Simulation summary

ZrTaNbWS8 (space group Cm) / r2SCAN+D3(BJ) / density: 5.639 g/cm³ / mean distance to the nearest neighbour: 2.456 Å / lattice constant a: 25.15 Å / lattice constant b: 3.339 Å / lattice constant c: 5.801 Å / β of the conventional cell: 103.2 °
monoclinic Hg2Cd2S3Te (space group Cm) / DFT-r2SCAN / density: 6.292 g/cm³ / mean distance to the nearest neighbour: 2.584 Å / lattice constant a: 14.23 Å / lattice constant b: 4.305 Å / lattice constant c: 7.442 Å / β of the conventional cell: 100.3 °
tetragonal intermetallic Sc3MnPd4 (space group P4/mmm) / DFT-PBEsol / density: 7.681 g/cm³ / mean distance to the nearest neighbour: 2.738 Å / lattice constant a: 3.370 Å / lattice constant c: 11.72 Å / mean distance from the Sc site to its first shell of neighbours: 2.934 Å
rhombohedral palladium selenide (Pd6Se) (space group R-3m) / DFT-r2SCAN / density: 11.06 g/cm³ / mean distance to the nearest neighbour: 2.631 Å / lattice constant a: 4.433 Å / lattice constant c: 18.98 Å / mean distance from the Se site to its 8 nearest neighbours: 2.680 Å
orthorhombic intermetallic MnPdNi5 (space group Imm2) / DFT-PBEsol / density: 9.459 g/cm³ / mean distance to the nearest neighbour: 2.451 Å / lattice constant a: 2.584 Å / lattice constant b: 3.443 Å / lattice constant c: 17.95 Å / mean distance from the Mn site to its 12 nearest neighbours: 2.578 Å
CsAgAu2Se2 (space group P-1) / DFT-r2SCAN / density: 6.808 g/cm³ / mean distance to the nearest neighbour: 2.668 Å
MnF3 (space group Pm-3m), spins alternating (111) planes / DFT-PBEsol / density: 3.301 g/cm³ / mean distance to the nearest neighbour: 1.916 Å [experiment: MnF3 (triclinic, distorted rhombohedral, P-1): density = 3.66 g/cm³ (powder, X-ray diffraction)]
rhombohedral Sr2AgO2I (space group R-3m) / DFT-r2SCAN / density: 4.902 g/cm³ / mean distance to the nearest neighbour: 2.405 Å / lattice constant a: 4.081 Å / lattice constant c: 31.14 Å / mean distance from the I site to its 6 nearest neighbours: 3.462 Å